gas-phase reaction WO2H2 → WO2H + H by r2SCAN-D4//PBE0-D3(BJ) (remark: not checked against measurements) -> BDE at 298 K 332.6 kJ mol⁻¹
GaAs (P6₃mc, No. 186), inversion domain boundary of the type IDB* on (10-10) by r²SCAN -> expansion normal to the fault plane 0.077 Å
(101) face of alpha-cristobalite SiO₂ carrying 4.9 hydroxyls per square nanometre as single silanols, N atom (in a molecule with no bond to the surface; bonded to 2 C and Si; accepting an H bond from O) of intact adsorbed SiMe3(NEt2), coverage 0.61 per nm² by PBEsol ΔSCF on r2SCAN+rVV10 geometries (remark: its lab check passed, but had no case like this) -> N 1s XPS peak position on a binding-energy scale zeroed at the adsorbate-free surface's vacuum level and calibrated with one measured line 404.11 eV
Al(N(CH₃)₂)Cl₂(ad) dissociation to Al(N(CH₃)₂)Cl(ad) + Cl(ad) over RuAl(100) (Al termination) by RPBE//rev-vdW-DF2 (remark: this method puts whole depositions too far uphill) -> ΔrE for separately adsorbed species 0.33 eV
fully strained Al₀.₂₅Ga₀.₇₅N on (0001) GaN, mean line of the regular N atoms inside the GaN in a stack by PBEsol on HSE06 geometries (remark: one small model of the interface; the alloy is an ordered stand-in) -> standard deviation of the initial-state N 1s core-level shift across atoms 0.02 eV
aqueous cleavage of the Si-Si bond of SiH3-SiH3 (a cluster model of silicon) by F⁻, 3 further explicit waters, etchant at 1 mol/L, associative path by ωB97M-V/SMD//B3LYP-D4 (remark: this method missed its lab check) -> Gibbs energy of activation at 25 °C taken as the largest increase from the reactants or any preceding minimum 86.0 kJ mol⁻¹, log10 of the per-bond transition state theory rate in s⁻¹ at 25 °C in 1 M etchant -2.3, dilute-limit log k at 25 °C (k = second-order Eyring rate constant per bond in M⁻¹ s⁻¹) -2.3
reaction step from IrCl(CO)₃* and AlH₃* to Ir(CO)₃* and AlH₃Cl* on the Ir(111) facet by RPBE//rev-vdW-DF2 (remark: this method puts whole depositions too far uphill; a bond is so stretched that an adsorbate may be little more than its pieces) -> ΔrE for separately adsorbed species -1.72 eV
antiparallel-stacked heterobilayer of SnS₂ atop GaSe with the stacking sequence AbbA BaC, sites lettered from the bottom, anions in capitals, strained to a common lattice by r2SCAN+rVV10 (remark: not checked against measurements) -> vertical separation between the closest atomic planes of neighboring layers 3.184 Å, electrostatic potential step Δφ across the slab (vacuum above minus below) -73.7 mV, interlayer shear mode of rigid layers 15.8 cm⁻¹, LB mode frequency (rigid-layer approximation) 29.2 cm⁻¹, Δne transferred from the lower to the upper layer 2.46 ×10¹² cm⁻²
amorphous Al₂O₃ film surface with an areal OH density of 7.2/nm², reaction O-H* + SiCl4 → O-SiCl3* + HCl, 1.11 nm² cell by rev-vdW-DF2//r2SCAN+rVV10 (remark: r2SCAN+rVV10 missed its lab check on barriers; a higher saddle may lie on the way; includes a surface proton's move; one patch of a glass that a learned potential made; other bonds change too; the slab has a lower form) -> Ea from the adsorbed state 0.17 eV
polar orthorhombic (Pca21) HfO2 with Al on 12.5% of the cation sites and Ta on 12.5% of the cation sites, stress-free, one quasi-random Hf24Al4Ta4O64 cell, uniform polarization reversal through the tetragonal structure by r2SCAN+rVV10 (remark: the tetragonal structure is no minimum here, so the path may pass by others) -> average volume per cation in the transition-state structure 32.85 Å3, calculated band-gap energy (at the transition state) 4.34 eV
a-In–Ga–Zn–O with cation ratio In:Ga:Zn = 3:2:1, Zn atom (bonded to 5 O; 2.40 Å from the defect) at interstitial H (charge +1; as a hydroxyl; nearest metals Zn at 2.4 Å, Ga at 2.5 Å, In at 2.6 Å, In at 2.9 Å and Ga at 3.0 Å) by HSE06 on r2SCAN geometries (remark: such values missed their lab check; a learned potential made the glass) -> electric quadrupole interaction constant C_Q(⁶⁷Zn) -25.6 MHz
non-crystalline InGaZnO₄, O atom (bonded to 1 In and 2 Ga; 3.87 Å from the defect) at an O vacancy (charge +2; the missing O was bonded to 3 In and 1 Zn; nearest metals Zn at 1.7 Å, In at 2.2 Å, In at 2.3 Å, Ga at 3.1 Å and Ga at 3.3 Å) by HSE06 on r2SCAN geometries (remark: such values missed their lab check; a learned potential made the glass; includes a lasting rearrangement of the glass) -> ¹⁷O C_Q 4.13 MHz
aqueous SiH₃-NHSiH₃ + HF₂⁻ reaction (Si–N cleavage, cluster model of hydrogen-rich nitride or polysilazane), 3 further explicit waters, etchant at 1 mol/L, associative path by PBE0-D3(BJ)/SMD//B3LYP-D4 (remark: this method missed its lab check; the change with temperature is unreliable; ωB97M-V's Si-N barriers are far below those from measured etch rates) -> log10 of the per-bond transition state theory rate in s⁻¹ at 80 °C in 1 M etchant 4.6
amorphous In-Ga-Zn oxide (In:Ga:Zn = 1:1:2), O atom (bonded to 1 In, 1 Ga and 1 Zn at 1.84 to 2.17 Å) (the higher in coupling of 2 such), defect-free, quenched sample 1 by HSE06 on r2SCAN geometries (remark: such values missed their lab check; a learned potential made the glass) -> ¹⁷O C_Q 6.16 MHz
Si-Cl cleavage by HF(aq) in SiCl₃-Cl, 3 further explicit waters, etchant at 1 mol/L, associative path by PBE0-D3(BJ)/SMD//B3LYP-D4 (remark: this method missed its lab check) -> ΔG of the reactant complex vs. separated reactants (25 °C) 34.9 kJ mol⁻¹, G(TS1) − ΣG(isolated reactants) at 25 °C (Si–F bond formation and 2 H transfers) 61.9 kJ mol⁻¹, Gibbs free energy of the intermediate (adduct) relative to the separated reactants at 25 °C 4.3 kJ mol⁻¹, Gibbs energy at 25 °C of the second transition state, where the silicon–chlorine bond breaks, referenced to infinitely separated reactants 15.0 kJ mol⁻¹, product-complex free energy at 25 °C, referenced to the free reactants -5.9 kJ mol⁻¹
oxidation of the Si-Si bond in the silicon cluster model Si(SiH₃)₂(OH)-SiH₃ by H₂O₂ in aqueous solution, 2 further explicit waters, etchant at 1 mol/L, an alternative to the lowest path found, one-step oxidation by DLPNO-CCSD(T)/CBS//B3LYP-D4 plus ωB97M-V/SMD solvation (remark: this method missed its lab check) -> Gibbs energy of activation at 25 °C taken as the largest increase from the reactants or any preceding minimum 112.5 kJ mol⁻¹